Simulation summary

Formula	System	Functional	Remark	Zinc partial atomic charge (IAO scheme, ground state) [e]
amorphous Al2O3 on amorphous In3GaZn2O8	Zn atom (bonded to 4 O at 1.91 to 2.05 Å; 1.7 Å from the defect's centre; 5.2 Å into the amorphous In3GaZn2O8 from the interface) at an O vacancy (charge +2; 5.2 Å into the amorphous In3GaZn2O8 from the interface) in a stack	HSE06	one small model of the interface; includes a wider rearrangement of the stack	1.49